DFT results

the CrB$_2$C$_2$(010) surface (Pnnm) was studied in DFT (r2SCAN), where its WF equals 4.4 eV. the Bi$_2$Ti$_2$Ba(103) surface (I4/mmm) was studied in DFT (r2SCAN), where its WF equals 3.5 eV. The (110) surface of ZrTe (I41md) was studied in DFT (r2SCAN), where its WF equals 3.4 eV. The (11-20) surface of LiCoNi4Ga2 (R-3m) was studied in DFT (PBEsol), where its WF equals 4.5 eV. the TcMo$_2$B$_2$(111) surface (P4/mbm) was studied in DFT (r2SCAN), where its WF equals 4.9 eV. Within DFT (r2SCAN), the (311) surface plane of iron digermanide (FeGe$_2$) (Fm$\bar{3}$m) is found to have a WF of 4.6 eV. The (2-1-13) surface of Ta2Nb6Ge (R-3) was studied in DFT (r2SCAN), where its WF equals 4.5 eV. the VNb$_3$TiTe$_2$Se$_6$(10$\bar{1}$2) surface (P6$_3$/mmc) was studied in DFT (PBEsol), where its WF equals 4.6 eV. Within DFT (r2SCAN), the AuBaAs(10$\bar{1}$2) surface (P6$_3$/mmc) is found to have a WF of 3.1 eV. Within r²SCAN+rVV10, the BiHgNa(210) surface (Pnma) is found to have a WF of 4.0 eV. Within DFT (r2SCAN), the BeMn$_3$Nb$_2$(21$\bar{3}$0) surface (P6$_3$/mmc) is found to have a WF of 3.9 eV. Within r²SCAN+rVV10, the (010) surface of CoTe2 (Pbca) is found to have a WF of 4.7 eV. the Ni$_4$ScP$_2$(01$\bar{1}$5) surface (R$\bar{3}$m) (treated as non-magnetic) was studied in DFT (r2SCAN), where its WF equals 4.2 eV. the Mo$_3$Fe$_2$LiN$_6$(001) surface (Cmcm) was studied in DFT (PBEsol), where its WF equals 3.3 eV. The (10-14) surface of Pb2SbF (R-3m) was studied in r²SCAN+rVV10, where its WF equals 3.7 eV. Within r²SCAN+rVV10, the (001) surface plane of chromium monotelluride (CrTe) (P4/nmm) is found to have a WF of 5.1 eV. Within DFT (r2SCAN), the (011) surface of Ni13Pt2 (P-1) is found to have a WF of 4.7 eV. The (112) surface of Li2MnN2 (P42/nmc) was studied in DFT (r2SCAN), where its WF equals 2.8 eV. The (01-13) surface of Co2Pd (P-3m1) was studied in DFT (r2SCAN), where its WF equals 4.5 eV. Within DFT (r2SCAN), the FeWB(102) surface (Pnma) is found to have a WF of 4.9 eV. the RhCo$_2$(213) surface (I4/mmm) was studied in DFT (r2SCAN), where its WF equals 4.6 eV. The (110) surface of HfTi (Pm-3m) was studied in DFT (PBEsol), where its WF equals 4.3 eV. The (411) surface of Ca5PtSi2 (I4/mcm) was studied in DFT (PBEsol), where its WF equals 2.8 eV. The (101) surface of Nb3V2Mn7 (P4/mmm) was studied in DFT (r2SCAN), where its WF equals 3.8 eV. Within r²SCAN+rVV10, the (112) surface of ScHg2Sn (I4/mmm) is found to have a WF of 4.0 eV. Within DFT (PBEsol), the Nb$_4$TiTe$_2$S$_6$(0001) surface (P6$_3$/mmc) is found to have a WF of 3.8 eV. Within DFT (r2SCAN), the Ti$_2$InSe$_4$(110) surface (Fd$\bar{3}$m) is found to have a WF of 4.7 eV. Within r²SCAN+rVV10, the (310) surface of TiW (Fd-3m) is found to have a WF of 3.8 eV. Within r²SCAN+rVV10, the MgBaSb$_2$(410) surface (Pnma) is found to have a WF of 3.6 eV. Within r²SCAN+rVV10, the (111) surface of Y2Rh2IrAuHg2 (Pmmm) is found to have a WF of 4.0 eV. Within DFT (PBEsol), the Th$_2$Cr$_2$LaN$_6$(101) surface (I4/mmm) is found to have a WF of 3.5 eV. the MnVTiC(110) surface (I4mm) was studied in DFT (r2SCAN), where its WF equals 4.4 eV.